* O at the Σ13 (510)[001] symmetric tilt grain boundary in bcc W, most stable interstitial site, one solute atom per 0.77 nm²: r²SCAN (remark: this method missed its lab check) impurity segregation energy, bulk W interstitial site as zero (negative = exothermic segregation) -3.44 eV